* rhombohedral nickel oxide (R-3m), sheared by +1.8% between the [1-100] and [0001] axes: PBEsol magnetization M 0.0 μB per atom
* CoCu (Pmm2), +1.5% biaxial strain in the (001) plane, other dimensions held: PBEsol magnetization M 0.8 μB per atom